PBEsol gives Rh$_4$CoCr$_2$V [No. 139] (pressurized to 3 GPa) (remark: doubtful) a relative change in volume ΔV/V$_0$ of -1.171 %.
r2SCAN gives ZrSnSe2S2 [P-4] (at 3 GPa) a relative change in volume ΔV/V$_0$ of -14.09 %.
r2SCAN predicts that Ga$_7$N$_3$As$_4$ [No. 160] (pressurized to 16 GPa) has a relative change in volume ΔV/V$_0$ of -12.10 %.
r2SCAN predicts that Fe$_3$GeO$_4$ [No. 121] (pressurized to 1.5 GPa) (remark: not the ground state) has a relative change in volume ΔV/V$_0$ of -1.050 %.
r2SCAN predicts that Ni$_8$LaCaSr$_2$ [No. 160] (pressurized to 12 GPa) has a relative change in volume ΔV/V$_0$ of -9.742 %.
r2SCAN predicts that Pt4S [P-421c] (at 5 GPa) has a relative change in volume ΔV/V$_0$ of -2.362 %.
r2SCAN predicts that PdAu3Ga6 [P3m1] (at 8 GPa) has a relative change in volume ΔV/V$_0$ of -6.515 %.
r2SCAN predicts that 33R-silicon carbide [No. 160] (pressurized to 12 GPa) has a relative change in volume ΔV/V$_0$ of -4.697 %.
PBEsol predicts that FeNi2Ga [P4/mmm] (at 2.5 GPa) has a relative change in volume ΔV/V$_0$ of -1.238 %.
rev-vdW-DF2 predicts that ZnCd2Sn3O6 [P4mm] (at 2 GPa) has a relative change in volume ΔV/V$_0$ of -6.545 %.
PBEsol predicts that Zn$_2$CaO$_3$ [No. 156] (pressurized to 3 GPa) has a relative change in volume ΔV/V$_0$ of -2.490 %.
r2SCAN predicts that PtCo$_8$Nb$_3$ [No. 156] (pressurized to 9 GPa) has a relative change in volume ΔV/V$_0$ of -3.904 %.
r2SCAN predicts that Pb3Ti2O5F4 [I4/mmm] (at 4 GPa) has a relative change in volume ΔV/V$_0$ of -2.974 %.
r2SCAN predicts that Ni$_3$Sb [No. 194] (pressurized to 15 GPa) has a relative change in volume ΔV/V$_0$ of -6.594 %.
r2SCAN gives NiIr$_8$ [No. 139] (pressurized to 15 GPa) a relative change in volume ΔV/V$_0$ of -3.744 %.
HSE06+D3 predicts that γ-gallium selenide (pressurized to 4.5 GPa) has a relative change in volume ΔV/V$_0$ of -10.88 %.